Calculated properties

Ta6Pd7 (R-3m), on the lattice of Ta6Ni7 by GGA-PBEsol => density of states within about 0.4 eV of the Fermi energy 0.770 states/eV per atom, Voigt–Reuss–Hill shear modulus 162.6 GPa, Young's modulus E in the Hill approximation 438.4 GPa, single-crystal elastic constant C11 789.1 GPa, single-crystal elastic constant C12 369.9 GPa, single-crystal elastic constant C13 317.9 GPa
SrY2S3 (P-3m1), P-3m1 order with 33% unlike pairs by r2SCAN-L => density of states within about 0.4 eV of the Fermi energy 0.340 states/eV per atom
TaNb₂ZrS₈ (P-6m2, #187) by r2SCAN+D3(BJ) => density of states within about 0.4 eV of the Fermi energy 0.531 states/eV per atom
ordered VPdGe₀.₅Si₀.₅ (Pmc2₁, #26) by HSEsol => density of states within about 0.4 eV of the Fermi energy 0.404 states/eV per atom, spin polarization near the Fermi level -7.23 %, largest local spin magnetic moment μ_spin 2.068 Bohr magnetons